Simulation summary

## SiO₂(101) (α-cristobalite, 4.9 single silanols/nm²), reaction Ga-O-H* + SiH(NMe2)3 → Ga-O-SiH(NMe2)2* + HNMe2 (next cycle's ligand exchange; following O-H* + GaMe3 → O-GaMe2* + CH4 and then O-GaMe2* + H2O → O-GaMe(OH)* + CH4 and then O-GaMe(OH)* + H2O → O-Ga(OH)2* + CH4; the grafted Ga is bonded to one O and one OH of the surface), in-plane supercell area of 1.63 nm²
r2SCAN+rVV10 results
remark: the starting surface has a lower form
slab HOMO energy vs. vacuum after reaction (any gas-phase product removed): -5.56 eV
lowest unoccupied eigenvalue of the final-state slab (E_vac = 0, any gas-phase product removed): -1.03 eV
change in slab dipole per cell along the outward normal from before to after the step, once any volatile product has left: 0.52 e Å